Formula	Space group	System	Functional	Remark	Result
bond scission in SiFI3* yielding SiI3* + F* on Si-terminated HfSi(210) (axes chosen so that b < c < a)	-	-	harmonic transition-state theory on r²SCAN+rVV10//rev-vdW-DF2	the same calculation in rev-vdW-DF2 missed its lab check on barriers; an adsorbate has partly split; it probably has a faster way to split	log10 of the forward rate constant in s⁻¹ at 200 °C -3.1; log10 of the forward rate constant in s⁻¹ at 300 °C -0.4; log10 of the forward rate constant in s⁻¹ at 400 °C 1.5; log₁₀(k_−1/s⁻¹), reverse step, per site with θ = 1 for each reacting adsorbate, T = 300 °C -5.2
initially bare W(100), after adsorbing 20.0 F per nm²	-	reaction HF(g) → F(surface) + 1/2 H2(g), 0.80 nm² cell	RPBE//r²SCAN+rVV10	r2SCAN+rVV10 missed its lab check; a rebuilt layer, which a real surface needn't reach; r2SCAN+rVV10's magnetism here may be an artefact	mean reaction energy between zero coverage and this coverage -0.80 eV
Si$_{3}$N$_{4}$ on polar-face GaN	-	N vacancy (charge +1; 3.3 Å into the GaN from the interface at the N face (000-1) of GaN; nearest its centre are Ga at 1.9 Å, Ga at 1.9 Å and Ga at 2.0 Å) in a stack	PBEsol on HSE06 geometries	atoms' shifts narrowly missed their lab check; one small model of the interface	mean initial-state Ga 2p core-level shift (CLS) in binding energy due to the defect for 2 atoms at 1.9 Å from its centre 0.74 eV; initial-state shift in the 2p binding energy of one gallium atom caused by the defect centered 2.0 Å away 0.78 eV; initial-state shift in the 2p binding energy of one gallium atom caused by the defect centered 2.5 Å away 1.03 eV; initial-state shift in the 1s binding energy of one nitrogen atom caused by the defect centered 3.0 Å away 0.81 eV; defect-induced N 1s XPS binding energy shift in the initial-state approximation, averaged over the 2 atoms forming the lower-valued of 2 sets located 3.1 Å from the center of the defect 0.41 eV; defect-induced initial-state N 1s binding-energy shift averaged over 2 atoms 3.1 Å from the defect center (higher-valued of 2 site types at that distance) 0.46 eV
indium zinc oxide (amorphous, 1 In per 5 Zn)	-	O atom (bonded to 4 Zn; 2.69 Å from the defect) at an O vacancy (charge +2; the missing O was bonded to 4 Zn; nearest metals Zn at 1.9 Å, Zn at 2.0 Å, Zn at 2.1 Å, Zn at 2.9 Å and Zn at 3.3 Å)	r2SCAN	such values missed their lab check; a learned potential made the glass	nuclear quadrupole coupling constant C_Q of ¹⁷O -1.83 MHz; quadrupole asymmetry parameter η 0.89
tetragonal MoSi$_{2}$	I4/mmm	V_Si–H complex	r2SCAN	not checked against measurements	base-10 logarithm of the number of vacancies per host atom needed to bind half of the hydrogen atoms at 100 °C -23.1; base-10 logarithm of the number of vacancies per host atom needed to bind half of the hydrogen atoms at 400 °C -13.1; base-10 logarithm of the number of vacancies per host atom needed to bind half of the hydrogen atoms at 800 °C -8.5
a single Mn adatom at an A step (with a square microfacet) of Rh(111)	-	-	transition-state theory on RPBE with PBEsol's prefactor	the same calculation in r2SCAN+rVV10 missed its lab check on barriers; the prefactor is assumed, and may be tenfold off	frequency per pathway of exchange descent at the step edge at 25 °C 400 s⁻¹; frequency per pathway of exchange descent at the step edge at 100 °C 37000 s⁻¹; frequency per pathway of exchange descent at the step edge at 250 °C 6.2e+06 s⁻¹; frequency per pathway of exchange descent at the step edge at 400 °C 1.1e+08 s⁻¹
Hg-doped GaSb (F-43m, 5.5×10²⁰ cm⁻³, 3.12% of Ga sites substituted)	-	non-SOC calculation, ordered array of charge-neutral dopants, undoped r2SCAN+rVV10 cell parameters	LAK on r²SCAN geometries	the same calculation in HSE06 missed its lab check	theoretical doping-induced band gap change between the host-like band edges -0.084 eV
(0001) face of beta-Si$_{3}$N$_{4}$ bearing 6.0 OH and 6.0 NH species per square nanometre	-	F atom (bonded to Mo; one of 5 alike) of intact adsorbed MoF6, adsorbed at a surface density of 0.67 × 10¹⁴ per cm²	PBEsol ΔSCF on r²SCAN+rVV10 geometries	not checked against measurements; the surface is metastable, as it has a lower form; a bond of the surface opens; less sure, as electrons probably drifted into a level that the hole pulls down	ΔBE(F 1s) vs. F bonded to Mo in MoF$_{6}$(g) -3.05 eV
Pca2₁ HfO$_{2}$ with 6.25% In on cation sites, compensated by vacancies on 1.56% of O sites	-	(001) film, +2% biaxial strain, Hf$_{30}$In$_{2}$O$_{63}$ SQS cell, homogeneous polarization switching with polar and spacer layers interchanged	PBEsol	the same calculation in r2SCAN+rVV10 missed its lab check; real films switch at far lower fields	E$_{c}$ (intrinsic, max. path slope, forward) 31.4 MV/cm; intrinsic coercive field for backward switching, from the steepest slope of the energy path 37.6 MV/cm
product complex of the gas-phase abstraction Ir(Me-amd)(CO)2 + O → Ir(CH3NC(CH2)NCH3)(CO)2 + OH	-	triplet; Me-amd: N,N'-dimethylacetamidinate	ωB97M-V//ωB97X-D3(BJ)	not checked against measurements	enthalpy relative to the separated reactants at 298 K -139.4 kJ/mol
Ge vacancy near the SiO$_{2}$/Si$_{0.5}$Ge$_{0.5}$(001) interface (Si$_{0.5}$Ge$_{0.5}$ strained to Si)	-	4.9 Å deep on the Si$_{0.5}$Ge$_{0.5}$ side of interface 2, site with 2 Ge and 2 Si bonds, E$_{F}$ = E$_{VBM}$(Si$_{0.5}$Ge$_{0.5}$), μ from Ge	r2SCAN	one site in one model; not converged with the cell's size; not checked against measurements	E$_{form}$(q = +1) 3.49 eV; E$_{form}$(q = -1) 3.11 eV
Si (Fd-3m) doped with 0.781 at.% substitutional Pb (3.9×10²⁰ cm⁻³)	-	periodic charge-neutral doping, pristine r2SCAN lattice constants, SOC not included	r2SCAN	not checked against measurements	theoretical undoped host band gap 0.779 eV; theoretical lowest unoccupied minus highest occupied band energy in the doped supercell over the k-point set 0.738 eV
cubic InAs	F$\bar{4}$3m	(110) biaxial tension, equal in-plane strains, zero out-of-plane normal stress	r2SCAN	-	strain along the plane normal under 0.8% biaxial strain -0.5 %; strain along the plane normal under 2% biaxial strain -1.3 %; strain along the plane normal under 4% biaxial strain -2.3 %; strain along the plane normal under 6% biaxial strain -3.1 %; strain along the plane normal under 8% biaxial strain -3.8 %; strain along the plane normal under 10% biaxial strain -4.5 %
adsorbate-free Ni(111)	-	surface Ni atom (bonded to 2 H and 9 Ni; 0.1 Å above the adsorbate-free surface's top heavy atom) beside the adsorbed product of the step H2 → H* + H* (H2 dissociates at a bond to H), adsorbed at a surface density of 1.20 × 10¹⁴ per cm²	RPBE ΔSCF on r²SCAN+rVV10 geometries	its calibration, in a metal, may not carry over; the product may have lower forms; about the mean of a spin-split line	binding energy of the Ni 2p3/2 photoemission line (zero at the Fermi level, calibrated using one measured line) 852.04 eV
gaseous SeMe(OSiMe3)⁻	-	doublet, anion of: methyl(trimethylsiloxo)selenium	ωB97X-D3(BJ)	-	net atomic charge of selenium in the Hirshfeld scheme -0.18 e; Hirshfeld partial charge on the methyl (Me) ligand -0.10 e; Hirshfeld fragment charge of the OTMS group -0.72 e; Hirshfeld ρ$_{s}$(Se) 0.68; CH3 spin population (Hirshfeld) 0.04; Hirshfeld α−β population on the OSiMe3 ligand 0.28
tetragonal (P42/nmc) Hf0.75Zr0.25O2 with Ba on 6.25% of the cation sites and compensating vacancies on 3.12% of the O sites	-	stress-free, one quasi-random Hf23Zr7Ba2O62 cell	HSE06 on r²SCAN+rVV10 geometries	not checked against measurements; the tetragonal cell is distorted, and is tetragonal only on average	energy of the highest filled state with respect to the polar Pca2_1 phase's, with the anions as the alignment reference -0.08 eV; CBM position referenced to the CBM of the polar Pca21 phase, using anion alignment 0.23 eV